DFT results

Calculations on a Hᵢ-B_C pair in 4H-silicon carbide (4H polytype, charge 0, Cs symmetry, atom: the defect's H, with 1 B and 2 Si as neighbours) with r²SCAN yield a largest principal self-force constant with all other atoms frozen of 22.9 eV/Å², a middle eigenvalue of the on-site force-constant matrix with all other atoms held fixed of 8.51 eV/Å², a lowest eigenvalue of the single-atom Hessian (all other atoms frozen) of 0.34 eV/Å² and a ΔZPE (H − D, harmonic approximation) of 75 meV.
With r²SCAN, we obtain for a vacancy of B in BN [F-43m] (in its lowest form at each charge) (remark: not checked against measurements) a ΔV_rel (q = -2, E_F = E_V) of 2.5 Å^3, a defect relaxation volume in charge state -2 at E_F = E_CBM of 1.4 Å^3, a strain derivative of the defect formation energy, dE_f/dε, for biaxial tension in the (001) plane, q = -2, E_F at the VBM of -97 meV/%, a minimum ∂E_form/∂ε over orientations, uniaxial tension along [110] with lateral relaxation, charge state -2, Fermi level at E_v of -78 meV/% and a strain coefficient of the formation energy (tension positive) for uniaxial loading along [110] with free lateral relaxation, most positive over orientations, charge -2, Fermi level at E_V of -19 meV/%.